GW (G₀W₀@r2SCAN) predicts that M'-yttrium tantalate has an onset of strong absorption (10 per μm) of 6.601 eV, a reflectance at 589 nm of 11.59 %, a refractive index at 589 nm of 2.032, an extinction coefficient at 589 nm of 0.000, a refractive index at 193 nm of 2.718 and an extinction coefficient at 193 nm of 0.035.
B1WC predicts that Ga6AsP5 (R3) has an onset of strong absorption (10 per μm) of 3.316 eV, a reflectance at 589 nm of 28.13 %, a refractive index at 589 nm of 3.259, an extinction coefficient at 589 nm of 0.001, a refractive index at 193 nm of 2.072 and an extinction coefficient at 193 nm of 3.171.
PBEsol gives Lu4Te3O4 (C2/m, no. 12) (remark: doubtful: the k-mesh, or the interpolation on it, may be too coarse) an onset of strong absorption (10 per μm) of 0.733 eV, a reflectance at 589 nm of 20.39 %, a refractive index at 589 nm of 2.624 and an extinction coefficient at 589 nm of 0.227.
rev-vdW-DF2 gives CuCl4 (C2/m, no. 12) an onset of strong absorption (10 per μm) of 2.157 eV, a reflectance at 589 nm of 15.27 %, a refractive index at 589 nm of 2.193, an extinction coefficient at 589 nm of 0.398, a refractive index at 193 nm of 2.368 and an extinction coefficient at 193 nm of 0.272.
r2SCAN gives Al3PAs2 (I-4m2) an onset of strong absorption (10 per μm) of 3.459 eV, a reflectance at 589 nm of 26.47 %, a refractive index at 589 nm of 3.119, an extinction coefficient at 589 nm of 0.000, a refractive index at 193 nm of 1.469 and an extinction coefficient at 193 nm of 2.885.
HSE06 gives Sr2Sb2O2Se3 (C2/m, no. 12) an onset of strong absorption (10 per μm) of 1.853 eV, a reflectance at 589 nm of 39.66 %, a refractive index at 589 nm of 4.191, an extinction coefficient at 589 nm of 0.914, a refractive index at 193 nm of 1.815 and an extinction coefficient at 193 nm of 1.304.
EV93 predicts that SnBiSe3 (R-3, no. 148) has an onset of strong absorption (10 per μm) of 1.576 eV, a reflectance at 589 nm of 38.62 %, a refractive index at 589 nm of 4.149, an extinction coefficient at 589 nm of 0.725, a refractive index at 193 nm of 1.413 and an extinction coefficient at 193 nm of 1.860.
B3PW91 predicts that BaCoSeSO8 (Cm, no. 8) has an onset of strong absorption (10 per μm) of 6.809 eV, a reflectance at 589 nm of 5.958 %, a refractive index at 589 nm of 1.646, an extinction coefficient at 589 nm of 0.000, a refractive index at 193 nm of 1.862 and an extinction coefficient at 193 nm of 0.024.
HSE06 gives Ga2Al3InN6 (P1) an onset of strong absorption (10 per μm) of 4.540 eV, a reflectance at 589 nm of 14.19 %, a refractive index at 589 nm of 2.208, an extinction coefficient at 589 nm of 0.000, a refractive index at 193 nm of 2.643 and an extinction coefficient at 193 nm of 0.581.
mBEEF predicts that Na2Li2HfO4 (P-1, no. 2) has an onset of strong absorption (10 per μm) of 4.857 eV, a reflectance at 589 nm of 7.998 %, a refractive index at 589 nm of 1.789, an extinction coefficient at 589 nm of 0.000, a refractive index at 193 nm of 2.014 and an extinction coefficient at 193 nm of 0.521.
GW (G₀W₀@PBEsol) predicts that ordered OsSi0.5Ge0.5 (P21, no. 4) has an onset of strong absorption (10 per μm) of 1.301 eV, a reflectance at 589 nm of 48.63 %, a refractive index at 589 nm of 5.078, an extinction coefficient at 589 nm of 1.612, a refractive index at 193 nm of 3.268 and an extinction coefficient at 193 nm of 2.286.
HSE06 gives ordered ZnAs1.25P0.75 (P1, no. 1) an onset of strong absorption (10 per μm) of 2.572 eV, a reflectance at 589 nm of 30.83 %, a refractive index at 589 nm of 3.497, an extinction coefficient at 589 nm of 0.000, a refractive index at 193 nm of 2.162 and an extinction coefficient at 193 nm of 2.710.